{"formula": "an N vacancy with added 2 H near the interface of Si3N4 on the polar faces of GaN", "case": "5.1 Å into the amorphous Si3N4 from interface 1, the Ga face, (0001), of GaN against Si3N4", "xc": "HSE06", "remark": "one site in one model; the passivant doesn't stay bonded at the defect", "net spin magnetic moment in charge state +2 [μ_B]": 1, "largest local magnetic moment by Hirshfeld analysis, on Si, charge state +2 [μ_B]": 0.53}
{"formula": "O vacancy near the SiO2 interface on the polar faces of 4H-SiC (model 3)", "case": "1.1 Å from interface 1 on the amorphous SiO2 side, Si-face (0001) 4H-SiC/SiO2 interface, bonded to 2 Si atoms", "xc": "HSE06", "remark": "one site in one model", "net spin magnetic moment in charge state 0 [μ_B]": 0.00, "R_min(Si-Si) across the vacancy (charge 0) [Å]": 2.74}
{"formula": "V_As–F complex near the interface of Al2O3 with As-terminated GaAs(001)", "case": "d = 0.7 Å into GaAs, interface 1: upper As-term. GaAs(001)/Al2O3", "xc": "HSE06", "remark": "one site in one model; its depth differs with its charge", "net spin magnetic moment in charge state 0 [μ_B]": 0.00, "F–Al bond length, the shortest bond of the F atom, in charge state 0 [Å]": 1.748, "IAO charge on the fluorine atom (q = 0) [e]": -0.51}
{"formula": "Ge vacancy near the SiO2/Si0.75Ge0.25(110) interface (Si0.75Ge0.25 strained to Si)", "case": "Si0.75Ge0.25 side of interface 1, depth 2.8 Å, 4 Si first neighbours", "xc": "HSE06", "remark": "one site in one model; the defect moves or rebonds away from this site", "net spin magnetic moment in charge state +2 [μ_B]": 0.00, "R_min(Si-Si) across the vacancy (charge +2) [Å]": 2.33}